r2SCAN+U+rVV10 gives Ba16SrV7I48 (P-1) a shear modulus G of 9 GPa and an E of 24 GPa.
When AlN (P63mc) is measured, the shear modulus is 130 GPa and the Young's modulus is 340 GPa (ceramic, 98% AlN). r²SCAN predicts that aluminum nitride (AlN) (Pbam) has a shear modulus G of 123 GPa and an E of 306 GPa.
r²SCAN gives ordered In0.0625Ga0.9375N (I-43m) a shear modulus G of 107 GPa and an E of 271 GPa.
r²SCAN gives CrAlB4 (P6/mmm) a shear modulus G of 147 GPa and an E of 351 GPa.
r2SCAN+rVV10 predicts that Zr2O2SeS (P4/nmm) has a shear modulus G of 57 GPa and an E of 138 GPa.
r2SCAN+rVV10 predicts that CsZr12Si12Sb8Te4 (Fmmm) has a shear modulus G of 32 GPa and an E of 78 GPa.
r2SCAN+rVV10 gives CsInB2N2 (P-6m2) a shear modulus G of 26 GPa and an E of 66 GPa.
r²SCAN gives Zr4InC3 (P63/mmc) a shear modulus G of 115 GPa and an E of 279 GPa.
r2SCAN+rVV10 gives Mg3Sc6Hf2Te16 (C2/m) a shear modulus G of 25 GPa and an E of 62 GPa.
GGA-PBEsol predicts that Hf7Nb2N9 (Fm-3m) has a shear modulus G of 155 GPa and an E of 395 GPa.
r²SCAN predicts that La2Zr4Al3C3 (C2/m) has a shear modulus G of 74 GPa and an E of 179 GPa.
GGA-PBEsol gives LuZrCo2Si2 (P21/m) a shear modulus G of 84 GPa and an E of 214 GPa.
r2SCAN+rVV10 predicts that BiScO4 (Cmmm) has a shear modulus G of 79 GPa and an E of 206 GPa.
r²SCAN gives BaSrSiO4 (Pnma) a shear modulus G of 37 GPa and an E of 96 GPa.
r2SCAN+rVV10 gives CaAc2ZrTe6 (P21/c) a shear modulus G of 20 GPa and an E of 53 GPa.
r²SCAN predicts that sodium dimolybdate (Na2Mo2O7) (C2/m) has a shear modulus G of 14 GPa and an E of 36 GPa.
GGA-PBEsol gives KCuIn2S4 (I-42m) a shear modulus G of 11 GPa and an E of 32 GPa.
r²SCAN predicts that NiAu7In (Cm) has a shear modulus G of 20 GPa and an E of 56 GPa.
r²SCAN predicts that YFe4B (P6/mmm) has a shear modulus G of 88 GPa and an E of 221 GPa.
r²SCAN gives Co10Ni3Si30 (R-3m) a shear modulus G of 71 GPa and an E of 186 GPa.
r2SCAN+rVV10 gives MnClF (Pmmn) a shear modulus G of 12 GPa and an E of 31 GPa.
r²SCAN predicts that Li8HfO6 (P63cm) has a shear modulus G of 45 GPa and an E of 113 GPa.
r²SCAN predicts that AgMg2InS4 (Cm) has a shear modulus G of 17 GPa and an E of 47 GPa.
r²SCAN gives Ni5Cr2O8 (P-3) a shear modulus G of 104 GPa and an E of 268 GPa.
r²SCAN gives Na6Mg2Al2HfSnO12 (C2) a shear modulus G of 83 GPa and an E of 203 GPa.
r²SCAN gives AgTa4S8 (P63mc) a shear modulus G of 24 GPa and an E of 64 GPa.
r²SCAN predicts that Ni3S8 (R-3) has a shear modulus G of 54 GPa and an E of 130 GPa.
r²SCAN predicts that Bi3SbS6 (Pm) has a shear modulus G of 11 GPa and an E of 29 GPa.
r²SCAN predicts that KTi2Ta4Bi2 (I4/mmm) has a shear modulus G of 36 GPa and an E of 93 GPa.
GGA-PBEsol predicts that rhombohedral BiAlO3 (R3c) has a shear modulus G of 79 GPa and an E of 200 GPa.
r²SCAN gives YNiSi3 (Cmmm) a shear modulus G of 94 GPa and an E of 227 GPa.
r²SCAN predicts that Rb2Zn3Sn2S8 (C222) has a shear modulus G of 24 GPa and an E of 60 GPa.